{"compound": "HgCd2O3", "space_group": "R-3m", "method": "derived from G₀W₀@HSE06", "G0W0 correction to the HSE06 band gap [eV]": 0.41}
{"compound": "Mg2CdTe3", "space_group": "Cc", "method": "derived from G₀W₀@HSE06", "G0W0 correction to the HSE06 band gap [eV]": 0.67}
{"compound": "B2S3", "space_group": "P1", "system": "start: HSE06", "method": "derived from G₀W₀@HSE06", "G0W0 correction to the HSE06 band gap [eV]": 1.80}
{"compound": "NaF3", "space_group": "R-3m", "method": "derived from G₀W₀@HSE06", "G0W0 correction to the HSE06 band gap [eV]": 3.39}
{"compound": "Sc2Ge2TeF13", "space_group": "P-1", "system": "start: HSE06", "method": "derived from G₀W₀@HSE06", "G0W0 correction to the HSE06 band gap [eV]": 2.14}
{"compound": "NaHF2", "space_group": "R-3m", "method": "derived from G₀W₀@HSE06", "G0W0 correction to the HSE06 band gap [eV]": 3.90}
{"compound": "Na3Cd4VS8", "space_group": "P-4", "system": "start: HSE06", "method": "derived from G₀W₀@HSE06", "G0W0 correction to the HSE06 band gap [eV]": 0.55}
{"compound": "K3Mg4Ga4(NO)F24·H2O", "space_group": "P1", "system": "start: HSE06", "method": "derived from G₀W₀@HSE06", "G0W0 correction to the HSE06 band gap [eV]": 4.13}
{"compound": "K8Pb2O7(O2)", "space_group": "P1", "method": "derived from G₀W₀@HSE06", "G0W0 correction to the HSE06 band gap [eV]": 1.63}
{"compound": "Na4CdO3", "space_group": "P-1", "method": "derived from G₀W₀@HSE06", "G0W0 correction to the HSE06 band gap [eV]": 1.28}
{"compound": "Cs2HgSnO4", "space_group": "I-4", "method": "derived from G₀W₀@HSE06", "G0W0 correction to the HSE06 band gap [eV]": 0.94}
{"compound": "CsK4BaMg8Ga8(NO)F48·2H2O", "space_group": "P1", "method": "derived from G₀W₀@HSE06", "G0W0 correction to the HSE06 band gap [eV]": 3.98}
{"compound": "TlAgF4", "space_group": "R-3m", "method": "derived from G₀W₀@HSE06", "G0W0 correction to the HSE06 band gap [eV]": 1.75}
{"compound": "AgAs15O40", "space_group": "C2", "system": "start: HSE06", "method": "derived from G₀W₀@HSE06", "G0W0 correction to the HSE06 band gap [eV]": 1.41}
{"compound": "AgOF", "space_group": "P-1", "method": "derived from spin-polarised G₀W₀@HSE06", "G0W0 correction to the HSE06 band gap [eV]": 1.20}
{"compound": "AgCO2F2", "space_group": "P21/c", "system": "start: HSE06", "method": "derived from spin-polarised G₀W₀@HSE06", "G0W0 correction to the HSE06 band gap [eV]": 1.34}
{"compound": "ordered CdSn0.5Si0.5P2", "space_group": "I-4", "method": "derived from G₀W₀@HSE06", "G0W0 correction to the HSE06 band gap [eV]": 0.16}
{"compound": "Al(N3)3", "space_group": "R-3", "method": "derived from G₀W₀@HSE06", "G0W0 correction to the HSE06 band gap [eV]": 2.76}
{"compound": "AgBiF4", "space_group": "I41/amd", "method": "derived from G₀W₀@HSE06", "G0W0 correction to the HSE06 band gap [eV]": 1.69}
{"compound": "Na4PbO4", "space_group": "Cmcm", "method": "derived from G₀W₀@HSE06", "G0W0 correction to the HSE06 band gap [eV]": 1.42}
{"compound": "B3NO6", "space_group": "P1", "system": "start: HSE06", "method": "derived from G₀W₀@HSE06", "G0W0 correction to the HSE06 band gap [eV]": 3.02}
{"compound": "In6As10O23", "space_group": "Cm", "system": "start: HSE06", "method": "derived from G₀W₀@HSE06", "G0W0 correction to the HSE06 band gap [eV]": 0.82}
{"compound": "Bi2Zr2O7", "space_group": "Fd-3m", "method": "derived from G₀W₀@HSE06", "G0W0 correction to the HSE06 band gap [eV]": 0.48}
{"compound": "Rb3SeS2", "space_group": "Pbam", "method": "derived from G₀W₀@HSE06", "G0W0 correction to the HSE06 band gap [eV]": 1.24}